Q: What does HSE06+D3 give for As₄Au₄SSe₃ in P1, triclinic (remark: doubtful: the cell and its end members may not have kept one structure)?
A: The mixing enthalpy with respect to Pca21 AuAsS and Pca21 AuAsSe is -1.282 meV per atom.